Q: What does r2SCAN+rVV10 give for the (10-1) surface of Ba3Sn2P4 [P21/c] (ending in Sn over P)?
A: The isotropic part of the surface stress tensor (positive for tension) is 0.2 N/m.

Task: estimate the r²SCAN result for the (110) surface of Cs3YF6 [I4/mmm] (ending in half a plane of Cs over 2 F).
Answer: isotropic part of the surface stress tensor (positive for tension) -0.2 N/m

Task: estimate the r2SCAN+rVV10 result for the Sn3As2Se6 (0001) surface [P-3] (terminated by a half-occupied layer of Sn, with As beneath).
Answer: isotropic part of the surface stress tensor (positive for tension) 0.5 N/m

Q: What does r2SCAN+rVV10 give for the (010) surface of MgHg3Te4 [Pmn21] (ending in MgHgTe2 over Hg2Te2)?
A: The isotropic part of the surface stress tensor (positive for tension) is 0.2 N/m.

Task: estimate the r²SCAN result for the Rh3YB2 (11-21) surface [P6/mmm] (terminated by a half-occupied layer of Rh, with YRh2B2 beneath).
Answer: isotropic part of the surface stress tensor (positive for tension) 2.4 N/m

Q: What does r²SCAN give for the CrBa2O5 (100) surface [C2/m] (O-terminated, with Cr beneath)?
A: The isotropic part of the surface stress tensor (positive for tension) is -0.3 N/m.

Q: What does r²SCAN give for the h-Al2Ti (010) surface (Al-terminated, with Ti beneath)?
A: The isotropic part of the surface stress tensor (positive for tension) is 2.3 N/m.

Task: estimate the r²SCAN result for the (10-14) surface of Zr2NiP2 [P63/mmc] (ending in P over Zr).
Answer: isotropic part of the surface stress tensor (positive for tension) 1.7 N/m

Task: estimate the r²SCAN result for the Ni4BaO8 (0001) surface [R-3m] (terminated by a half-occupied layer of Ba, with 4 O beneath).
Answer: isotropic part of the surface stress tensor (positive for tension) 0.2 N/m

Q: What does r²SCAN give for the Cu4Nb5Si4 (001) surface [I4/m] (Cu4Nb5Si4-terminated, with Cu4Nb5Si4 beneath)?
A: The isotropic part of the surface stress tensor (positive for tension) is 2.6 N/m.

Task: estimate the r²SCAN result for the (001) surface of VO2(M1) [P21/c] (ending in 2 O over V).
Answer: isotropic part of the surface stress tensor (positive for tension) -0.6 N/m

Task: estimate the r²SCAN result for the (0001) surface of ZrTe [P-6m2] (ending in half a plane of Te over Zr).
Answer: isotropic part of the surface stress tensor (positive for tension) 2.0 N/m

Task: estimate the r²SCAN result for the (001) surface of V2C [Pnma] (ending in V over half a plane of V and C).
Answer: isotropic part of the surface stress tensor (positive for tension) 1.2 N/m

Q: What does r²SCAN give for the Rh5VMg2B2 (110) surface [P4/mbm] (terminated by a half-occupied layer of V, with MgRh2 beneath)?
A: The isotropic part of the surface stress tensor (positive for tension) is 2.0 N/m.

Task: estimate the r²SCAN result for the Tl3PO4 (11-20) surface [P63] (Tl-terminated, with Tl beneath).
Answer: isotropic part of the surface stress tensor (positive for tension) 0.2 N/m

Task: estimate the r²SCAN result for the Al3Zr5 (100) surface [I4/mcm] (Zr-terminated, with Al beneath).
Answer: isotropic part of the surface stress tensor (positive for tension) 0.9 N/m